Computed values

Crystal; Symmetry; System; Method; Remark; Result
a-TiO2 with a surface OH coverage of 4.1 per nm²; -; inhibitor layer of acetic acid (bound by AcOH + OH* → C2H3O2* + H2O), 1.46 nm² supercell; rev-vdW-DF2//r2SCAN+rVV10; "r2SCAN+rVV10 missed its lab check on layers' densities and losses; one patch of a glass that a learned potential made"; "reaction energy per added molecule (from 0 to 0.7 per nm²) -0.64 eV; reaction energy per added molecule (from 0.7 to 1.4 per nm²) -0.30 eV; reaction energy per added molecule (from 1.4 to 2 per nm²) -0.09 eV; reaction energy per added molecule (from 2 to 2.7 per nm²) -0.11 eV; reaction energy per added molecule (from 2.7 to 3.4 per nm²) -0.03 eV; reaction energy per added molecule (from 3.4 to 4.1 per nm²) 0.06 eV"
amorphous phase of In-Ga-Zn-O with 3:1:2 cation stoichiometry; -; "O atom (bonded to 4 In; 3.15 Å from the defect) at an O vacancy holding one H (charge +1; as H on metal; the missing O was bonded to 2 In, 1 Ga and 1 Zn; nearest metals In at 2.0 Å, In at 2.2 Å, Ga at 2.3 Å, Zn at 2.9 Å and Ga at 3.3 Å)"; LAK on r2SCAN geometries; "such values missed their lab check; a learned potential made the glass"; quadrupole coupling C_Q of ¹⁷O 1.06 MHz
isolated Mo⁰–Pb⁰ atom pair; -; head-on impact, CM-frame energies, lowest electronic state obtained; scalar-relativistic CCSD(T); "not checked against measurements; lacks spin-orbit coupling, which matters here"; "distance of closest approach (at 1 eV) 2.142 Å; distance of closest approach (at 3 eV) 2.018 Å; distance of closest approach (at 10 eV) 1.809 Å; distance of closest approach (at 30 eV) 1.567 Å; distance of closest approach (at 100 eV) 1.261 Å"
amorphous phase of In-Ga-Zn-O with 1:3:2 cation stoichiometry; -; "Ga atom (neighbours O at 1.82, 1.83, 1.87 and 1.88 Å; nearest metal Ga at 2.91 Å; 4.63 Å from the defect) at an O vacancy (charge +1; the missing O was bonded to 3 Ga; nearest metals Ga at 1.9 Å, Ga at 1.9 Å, Ga at 2.1 Å, Ga at 3.5 Å and Ga at 3.6 Å)"; r2SCAN; "not checked against measurements; a learned potential made the glass; this method's Ga and In couplings were 30 to 70% too small in two measured radicals; the isotropic part lacks core polarization; this form is never the stable one in HSE06"; "isotropic ⁶⁹Ga hyperfine coupling 63.9 MHz; principal ⁶⁹Ga hyperfine value (smallest in size) 62.0 MHz; principal ⁶⁹Ga hyperfine value (middle in size) 62.1 MHz; principal ⁶⁹Ga hyperfine value (largest in size) 67.6 MHz"
gaseous ZnEt(NHtBu)⁻; -; doublet, anion of: (tert-butylamido)(ethyl)zinc; ωB97X-D3(BJ); the ion is at best metastable; "Zn-C distance (center to ligand) 2.028 Å; Zn-N distance 1.918 Å; C-Zn-N angle 132 degrees"
(0001) face of beta-Si3N4 bearing 6.0 NH2 and 6.0 NH species per square nanometre; -; "Zr atom (in Cl3Zr; bonded to 3 Cl, and to 4 N of the surface) of the adsorbed product of the step N-H* + ZrCl4 → N-ZrCl3* + HCl, adsorbed at an areal density of 0.67/nm²"; r2SCAN on r2SCAN+rVV10 geometries; the product may have lower forms; Bader charge of Zr (ground state) 2.45 e
organosilicate glass (SiCOH) with CH3/Si = 1/3 (Si30C10O55H30 model); -; reaction Si-CH3 + H2 → Si-H + CH4 of one molecule with one Si-CH3 bond, final state, single site selected for low E_TS, initially d(Si–C) = 1.84 Å, attacked Si bonded to 3 O + 1 C, leaving C to 3 H + 1 Si at θ = 109°, 110°, 115° from this bond; r2SCAN+rVV10; the glass is a bond-switching model; distance from the attacked Si to the molecule's attacking H 1.47 Å
Al lattice-matched in-plane to an Pt(110) substrate; -; 3 monolayers; r2SCAN+rVV10; "the program warned about an electronic state; the slab's magnetism may be an artefact"; "work function 4.32 eV; shortest distance from the first layer to substrate Pt 2.53 Å; Bader charge per atom of the first layer 1.83 e; magnitude of the top layer's Hirshfeld spin moment per atom 0.00 μB"
tetragonal (P42/nmc) HfO2 doped with W on 6.25% of the cation sites and charge-compensating vacancies on 3.12% of the cation sites; -; fully relaxed, single Hf29W2O64 SQS; r2SCAN+rVV10; "this method missed its lab check; the tetragonal cell is distorted, and is tetragonal only on average; the cell is held, and may deform if free"; "mean static permittivity (at fixed strain) 31.8; lowest principal static permittivity (at fixed strain) 21.2; middle principal static permittivity (at fixed strain) 31.2; highest principal static permittivity (at fixed strain) 42.8"
change from [VO2Cl(H2O)3] (distorted octahedron, spin multiplicity 1) to [VO2Cl(H2O)2] (trigonal bipyramid, spin multiplicity 1) in aqueous medium; -; water gained or lost referenced to the liquid; ωB97M-V/SMD//B3LYP-D4 with no outer waters; not checked against measurements; standard Gibbs energy change at 25 °C 2.9 kJ/mol
wurtzite gallium nitride; P6_3mc; B-F pair (B_Ga–F_N), charge +2, Cs symmetry, atom: the defect's F, with 3 Ga as neighbours; r2SCAN; -; "on-site force constant (stiffest axis, with all other atoms held) 6.09 eV/Å²; on-site force constant (middle axis, with all other atoms held) 5.51 eV/Å²; on-site force constant (softest axis, with all other atoms held) 3.87 eV/Å²"
gaseous OsCp2; -; name: bis(cyclopentadienyl)osmium; ωB97X-D3(BJ); -; "Hirshfeld charge on the Os atom 0.10 e; Hirshfeld charge on each cyclopentadienyl ligand -0.05 e"